Computed values

DFT-r2SCAN run on 2H-WS2 in P63/mmc, complex formed by a substitutional carbon impurity at the sulfur site and a vacant tungsten site, 2H structure, lattice parameters fixed at measured values, net charge -2 finished: Bader effective charge of an individual S atom at a distance of 2.0 Å from the defect center = -0.28 e, Bader effective charge of an individual W atom at a distance of 2.2 Å from the defect center = 1.44 e, Bader effective charge of an individual S atom at a distance of 2.5 Å from the defect center = -0.26 e, Bader effective charge of an individual S atom at a distance of 2.6 Å from the defect center = -0.62 e, Bader effective charge of an individual S atom at a distance of 2.7 Å from the defect center = -0.67 e, Bader effective charge of an individual W atom at a distance of 2.9 Å from the defect center = 1.26 e
DFT-r2SCAN run on beta-Ga2O3, complex formed by a substitutional fluorine impurity at the oxygen site and a substitutional sulfur impurity at the oxygen site, charge +1, on the O site with 3 Ga at 1.84 to 1.94 Å, atom: S with 3 Ga at 2.18 to 2.31 Å, 1 F at 2.80 Å and 1 O at 2.82 Å, part of the defect finished: ground-state q_Bader(S) = -0.97 e
r²SCAN on r²SCAN+rVV10 geometries run on clean (111) surface of rhodium, S atom (in F3S; bonded to 3 F, and to Rh of the surface) of reacted SF6 (split into F3S (on Rh) and 3 × F (on Rh)), θ = 1.01 nm⁻² (remark: other products may be lower) finished: Bader atomic charge q(S) in the electronic ground state = 2.47 e, atoms-in-molecules (AIM) charge on S with the core vacancy present and its charge counted = 1.84 e, gain in QTAIM electron population of the adsorbate due to the core hole (exaggerates the charge transfer) = 0.91
r²SCAN on r²SCAN+rVV10 geometries run on gaseous dimethyl disulfide (Me2S2), S atom (bonded to C and S; one of 2 alike), isolated gas-phase molecule finished: Bader atomic charge q(S) in the electronic ground state = -0.02 e, atoms-in-molecules (AIM) charge on S with the core vacancy present and its charge counted = 0.02 e
r²SCAN on r²SCAN+rVV10 geometries run on bare RuAl(110), S atom (bonded to 2 Ru and Al of the surface) of reacted COS (split into CO (on Ru) and S (on Al and Ru)), coverage 1.00 per nm² (remark: other products may be lower) finished: Bader atomic charge q(S) in the electronic ground state = -0.75 e, atoms-in-molecules (AIM) charge on S with the core vacancy present and its charge counted = -0.62 e, gain in QTAIM electron population of the adsorbate due to the core hole (exaggerates the charge transfer) = 0.89
r²SCAN (VASP) run on SiC in P63mc, one S atom replacing one Si atom at the (0001)-plane stacking fault SF(4,1), 4H polytype, Zhdanov notation read towards the Si face, charge state 0 finished: Q_Bader(S), site nearest the fault plane = 0.1 e, d_min(S–C) at the site closest to the fault plane = 1.802 angstrom, off-center displacement of S at the site closest to the fault plane = 0.55 angstrom, Bader charge of S far from the fault = 0.3 e, distance from S to its nearest C neighbor in the bulk-like region far from the fault = 1.805 angstrom, distance of the S atom from its ideal site in the bulk-like region far from the fault = 0.25 angstrom
r²SCAN on r²SCAN+rVV10 geometries run on Ru(0001), with a quarter layer of O in hcp hollows (2×2), S atom (bonded to 3 Ru of the surface) of reacted COS (split into CO (on Ru) and S (on Ru)), coverage 0.99 per nm² (remark: other products may be lower) finished: Bader atomic charge q(S) in the electronic ground state = -0.34 e, atoms-in-molecules (AIM) charge on S with the core vacancy present and its charge counted = -0.35 e, gain in QTAIM electron population of the adsorbate due to the core hole (exaggerates the charge transfer) = 1.02
r²SCAN on r²SCAN+rVV10 geometries run on clean (100) surface of silicon with p(2×2) ordering of buckled dimers, S atom (bonded to O and 2 Cl) of intact adsorbed SOCl2, θ = 0.85 nm⁻² (remark: at best metastable, as a reacted form is lower; a bond of the surface opens; less sure, as electrons probably drifted into a level that the hole pulls down) finished: atoms-in-molecules (AIM) charge on S with the core vacancy present and its charge counted = 0.57 e, gain in QTAIM electron population of the adsorbate due to the core hole (exaggerates the charge transfer) = 0.90